Simulation summary

We ran r²SCAN+SOC on hexagonal Ti4InSiC2 in No. 187 and found that its density of states within about 0.2 eV of the Fermi level is 0.391 states/eV per atom. When rhombohedral Ca2BiI in No. 166 (P2/m site ordering, fraction of unlike pairs = 50%) is calculated with r2SCAN, the volume is 36 Å³ per atom. We ran r2SCAN on Nb3VO10 in P1 (+0.8% biaxial strain in the (001) plane) and found that its theoretical smallest direct gap is 2.439 eV. When trigonal Hf2TaV3C4 in No. 164 is calculated with r2SCAN, the theoretical band gap is 0.0 eV.